- defect chalcopyrite HgIn2Te4: DFT-LDA energy of formation -0.29 eV per atom